First-principles data

NaSbS2 (C2/m) by LAK => average electron effective mass 0.30 mₑ
Ba2SH2 (P-3m1) by WC => average electron effective mass 0.69 mₑ
InK2CsBr4 (I4/mmm) by DFT-r2SCAN => average electron effective mass 0.52 mₑ
IrCs3H6 (Fm-3m) by DFT-HSE06 => average electron effective mass 0.49 mₑ
AlCsSe2 (C2/c) by MVS (remark: doubtful) => average electron effective mass 0.32 mₑ
AgYSe2 (P-3m1) by HISS => average electron effective mass 0.65 mₑ
Al2Ga2NP3 (P3m1) by HSE12 => average electron effective mass 0.21 mₑ
Al2CuAgTe4 (I-42m) by DFT-PBEsol => average electron effective mass 0.09 mₑ
Cu2Sr3BaAs2O2 (Pm) by DFT-r2SCAN => average electron effective mass 0.92 mₑ
Li3KCs2Se3O12 (Imm2) by r2SCAN+D3(BJ)-ATM => average electron effective mass 0.63 mₑ
ScSe2 (P-1), atomically thin sheet, layer count 3 by DFT (LDA) (remark: doubtful) => average electron effective mass 0.75 mₑ
CsCuCdSe2 (Cmme) by vdW-DF2 => average electron effective mass 0.26 mₑ